Task: estimate the r²SCAN+U shifted to the HSE06 gap result for the iron aluminum fluoride FeAl₂F₉ (space group P3̄m1).
Answer: ordinary refractive index at 589 nm 1.41 and refractive index n in the crystallographic c direction at λ = 589 nm 1.42

Task: estimate the r²SCAN+rVV10 shifted to the HSE06 gap result for S (space group Fddd).
Answer: refractive index n along [100] at λ = 589 nm 2.43, index of refraction for b-polarized light (589 nm) 1.98 and refractive index n in the crystallographic c direction at λ = 589 nm 1.97
In experiments on S (amorphous), the refractive index is 1.998 (at 589 nm, 298 K). In experiments on S (α, orthorhombic, Fddd), the refractive index is 2.0377 (at 589 nm, orthorhombic).

Task: estimate the r²SCAN+U shifted to the HSE06 gap result for Sr2YFeO5 (space group Cmc21).
Answer: refractive index n along [100] at λ = 589 nm 1.99, index of refraction for b-polarized light (589 nm) 1.96 and refractive index n in the crystallographic c direction at λ = 589 nm 1.96

Task: estimate the r²SCAN+rVV10 shifted to the HSE06 gap result for the thallium terbium holmium selenide Tl₂TbHoSe₄ (space group P2/m).
Answer: index of refraction for b-polarized light (589 nm) 2.94, refractive index n along [100] at λ = 589 nm 2.94 and RI (λ = 589 nm, ⊥ ab plane) 3.06

Task: estimate the r²SCAN+rVV10 shifted to the HSE06 gap result for Sr2IBr3 (space group R-3m).
Answer: ordinary refractive index at 589 nm 1.82 and refractive index n in the crystallographic c direction at λ = 589 nm 1.80

Task: estimate the r²SCAN+rVV10 shifted to the HSE06 gap result for Sr₂SnSbP (space group P2₁/m).
Answer: refractive index for 589 nm light polarised at an angle of 30° to the a-axis 3.45, n at 589 nm along the indicatrix axis 13° from the crystallographic c axis 4.36 and index of refraction for b-polarized light (589 nm) 4.94

Q: What does r²SCAN+rVV10 shifted to the HSE06 gap give for Sr(SH)Cl (space group C2/m)?
A: The refractive index for 589 nm light polarised at an angle of 28° to the a-axis is 1.74, the index of refraction for b-polarized light (589 nm) is 1.75 and the n at 589 nm along the indicatrix axis 15° from the crystallographic c axis is 1.77.

Task: estimate the r²SCAN shifted to the HSE06 gap result for the lithium bismuth sulfide Li₂BiS₃ (space group P1̄).
Answer: real part of the refractive index at 589 nm with the electric field 36° off the b axis 2.70, n at 589 nm along the indicatrix axis 19° from the crystallographic c axis 3.00 and refractive index for 589 nm light polarised at an angle of 35° to the a-axis 3.15

Task: estimate the r²SCAN shifted to the HSE06 gap result for the lithium protactinium oxide Li₇PaO₆ (space group P1).
Answer: refractive index for 589 nm light polarised at an angle of 54° to the a-axis 1.76, real part of the refractive index at 589 nm with the electric field 26° off the b axis 1.78 and refractive index for 589 nm light polarised at an angle of 48° to the a-axis 1.79

Task: estimate the r²SCAN shifted to the HSE06 gap result for monoclinic double perovskite Sr₂HoNbO₆.
Answer: refractive index at 589 nm approximately along c* 2.05, index of refraction for b-polarized light (589 nm) 2.05 and refractive index for 589 nm light polarised at an angle of 10° to the a-axis 2.06

Task: estimate the r²SCAN+rVV10 shifted to the HSE06 gap result for the barium indium selenide Ba₂In₂Se₅ (space group Pbca).
Answer: refractive index n along [100] at λ = 589 nm 2.63, index of refraction for b-polarized light (589 nm) 2.69 and refractive index n in the crystallographic c direction at λ = 589 nm 2.60

Q: What does r²SCAN shifted to the HSE06 gap give for Ag₃Cl₃F₂ (space group Cm)?
A: The refractive index for 589 nm light polarised at an angle of 34° to the a-axis is 1.21, the n at 589 nm along the indicatrix axis 35° from the crystallographic c axis is 1.25 and the index of refraction for b-polarized light (589 nm) is 1.33.

Task: estimate the r²SCAN+rVV10 shifted to the HSE06 gap result for the sodium plutonium chloride Na₃PuCl₈ (space group P2).
Answer: n at 589 nm along the indicatrix axis 27° from the crystallographic c axis 1.71, index of refraction for b-polarized light (589 nm) 1.73 and refractive index for 589 nm light polarised at an angle of 54° to the a-axis 1.88

Q: What does r²SCAN shifted to the HSE06 gap give for Na₂LiBN₂ (space group C2/m)?
A: The index of refraction for b-polarized light (589 nm) is 1.74, the refractive index at 589 nm approximately along c* is 1.81 and the refractive index for 589 nm light polarised at an angle of 8° to the a-axis is 1.97.

Task: estimate the r²SCAN+rVV10 shifted to the HSE06 gap result for K2LaPuSe4 (space group P2/m).
Answer: refractive index at 589 nm approximately along c* 2.18, refractive index for 589 nm light polarised at an angle of 4° to the a-axis 2.41 and index of refraction for b-polarized light (589 nm) 2.50

Task: estimate the r²SCAN shifted to the HSE06 gap result for CaGeSe₂ (space group Pmc2₁).
Answer: refractive index n along [100] at λ = 589 nm 4.29, index of refraction for b-polarized light (589 nm) 3.59 and refractive index n in the crystallographic c direction at λ = 589 nm 3.38

Task: estimate the r²SCAN shifted to the HSE06 gap result for the lead gallium tantalum oxide PbGaTaO₅ (space group C2/c).
Answer: n at 589 nm along the indicatrix axis 17° from the crystallographic c axis 2.16, index of refraction for b-polarized light (589 nm) 2.20 and refractive index for 589 nm light polarised at an angle of 41° to the a-axis 2.23

Task: estimate the r²SCAN shifted to the HSE06 gap result for RbBa₃SbO₆ (space group R3̄c).
Answer: ordinary refractive index at 589 nm 1.93 and refractive index n in the crystallographic c direction at λ = 589 nm 1.91

Task: estimate the r²SCAN+U+rVV10 shifted to the HSE06 gap result for the indium tin vanadium fluoride InSnVF₆ (space group P1).
Answer: refractive index for 589 nm light polarised at an angle of 47° to the a-axis 1.81, refractive index for 589 nm light polarised at an angle of 43° to the a-axis 1.85 and n at 589 nm along the indicatrix axis 23° from the crystallographic c axis 1.90

Task: estimate the r²SCAN+rVV10 shifted to the HSE06 gap result for the potassium silver zinc chloride KAgZnCl₅ (space group C2/c).
Answer: refractive index n in the crystallographic c direction at λ = 589 nm 0.14, index of refraction for b-polarized light (589 nm) 1.84 and refractive index along a* (λ = 589 nm) 2.23

Q: What does r²SCAN+rVV10 shifted to the HSE06 gap give for C₅H₉LiO₂ (space group P2₁/c)?
A: The refractive index for 589 nm light polarised at an angle of 43° to the a-axis is 1.51, the n at 589 nm along the indicatrix axis 37° from the crystallographic c axis is 1.55 and the index of refraction for b-polarized light (589 nm) is 1.58.

Task: estimate the r²SCAN+rVV10 shifted to the HSE06 gap result for Cs₂Sb₄S₇ (space group P2₁/c).
Answer: refractive index for 589 nm light polarised at an angle of 10° to the a-axis 2.56, index of refraction for b-polarized light (589 nm) 3.09 and refractive index at 589 nm approximately along c* 3.12

Task: estimate the r²SCAN+rVV10 shifted to the HSE06 gap result for C₃H₁₀Mn₂N₂Se₂ (space group Cmc2₁).
Answer: refractive index n along [100] at λ = 589 nm 1.92, index of refraction for b-polarized light (589 nm) 1.98 and refractive index n in the crystallographic c direction at λ = 589 nm 2.00

Q: What does r²SCAN shifted to the HSE06 gap give for the magnesium hafnium oxide MgHfO₃ (space group Pnma)?
A: The refractive index n along [100] at λ = 589 nm is 1.99, the index of refraction for b-polarized light (589 nm) is 1.96 and the refractive index n in the crystallographic c direction at λ = 589 nm is 1.99.